HSE06+D3 run on Sb2SeTe2 (space group P21/m) finished: cell parameter a = 7.285 angstrom, lattice parameter b = 4.180 angstrom, c-axis lattice parameter = 10.45 angstrom, density = 6.207 g/cc, average nearest-neighbour interatomic distance = 2.825 angstrom, cell angle beta (conventional cell) = 103.7 degrees
DFT (r2SCAN) run on Ga2Al3P4Sb (space group Imm2) finished: cell parameter a = 3.963 angstrom, lattice parameter b = 3.963 angstrom, c-axis lattice parameter = 28.01 angstrom
DFT (PBEsol) run on TiMnCu4Ga2 (space group P4/mmm), Ta atom occupying a Ti lattice site, 1-in-4 replacement finished: cell parameter a = 4.212 angstrom, c-axis lattice parameter = 5.822 angstrom, ⟨d⟩ from the doped site to its 14 NNs = 2.755 angstrom, per-atom volume change ΔV/V_0 = 0.616 %
DFT (r2SCAN) run on NbMoNi2Al4 (space group P-4m2) finished: cell parameter a = 3.691 angstrom, c-axis lattice parameter = 8.306 angstrom
DFT (r2SCAN) run on TaRh6Pt5 (space group Cmmm) finished: cell parameter a = 3.888 angstrom, lattice parameter b = 11.63 angstrom, c-axis lattice parameter = 7.755 angstrom
DFT (r2SCAN) run on HfPtSi (space group Pnma), Sn atom occupying a Pt lattice site, 1-in-8 replacement finished: cell parameter a = 6.578 angstrom, lattice parameter b = 3.923 angstrom, c-axis lattice parameter = 7.602 angstrom, ⟨d⟩ from the doped site to its 12 NNs = 2.904 angstrom, per-atom volume change ΔV/V_0 = 2.162 %
hybrid DFT (HSE06) run on Mg6W3O14N (space group Cm), close dopant pair finished: cell parameter a = 10.13 angstrom, lattice parameter b = 11.37 angstrom, c-axis lattice parameter = 10.05 angstrom, shortest N–N distance = 1.427 angstrom
DFT (r2SCAN) run on Ti4GeC2S (space group Amm2) finished: cell parameter a = 12.08 angstrom, lattice parameter b = 3.142 angstrom, c-axis lattice parameter = 5.450 angstrom, density = 5.139 g/cc, average nearest-neighbour interatomic distance = 2.258 angstrom, mean Ge–neighbor distance (6 nearest neighbors) = 2.749 angstrom
DFT (r2SCAN) run on dimanganese boride (space group I4/mcm), P atom occupying a B lattice site, 1-in-8 replacement finished: cell parameter a = 5.075 angstrom, c-axis lattice parameter = 4.099 angstrom, ⟨d⟩ from the doped site to its 10 NNs = 2.203 angstrom, per-atom volume change ΔV/V_0 = 2.797 %
DFT (r2SCAN) run on V6PtIn (space group Pm-3) finished: cell parameter a = 4.857 angstrom
DFT (r2SCAN) run on InGaBAs3 (space group Imm2), Sn atom occupying an In lattice site, 1-in-5 replacement finished: cell parameter a = 3.858 angstrom, lattice parameter b = 3.900 angstrom, c-axis lattice parameter = 17.03 angstrom, ⟨d⟩ from the doped site to its 4 NNs = 2.593 angstrom, per-atom volume change ΔV/V_0 = 0.782 %
DFT (r2SCAN) run on Al6P2As3Sb (space group P3m1) finished: cell parameter a = 4.014 angstrom, c-axis lattice parameter = 19.85 angstrom